Computed values

We ran r²SCAN on Ac1 Ge1 In1 [I41md] and found that its calculated bandgap energy is 0.00 eV.
We ran our DFT code (PBEsol) on SiC: 4H-SiC with 3 C removed, structure 8d66d4 and found that its ΔE vs. initial structure is 0.06 eV.
We ran r²SCAN on Th2CN [R-3m] and found that its formation energy from the elements is -1.10 eV per atom.
We ran HSE06+D3 on ScGaO2 [R3m] and found that its calculated bandgap energy is 1.62 eV.
We ran r²SCAN+rVV10 on the (110) surface of HfSeS [I4/m] and found that its surface energy σ is 0.46 J/m^2.
When NC adsorbed on the Si-terminated 3C-SiC(111) surface at a strain of −3% is calculated with VASP (PBE), the grafting energy (ΔE_graft) is -0.0334 eV per site, the ionization potential is 9.89 eV and the E_vac − E_CBM is 8.78 eV.
When Bi2 Pb1 Pt2 Sb1 [Pm] is calculated with r²SCAN+rVV10, the magnetization M is 0.00 μ_B/atom.
When Cr1 Fe1 P2 [P21/m] is calculated with r²SCAN, the volume is 12.2 A^3/atom.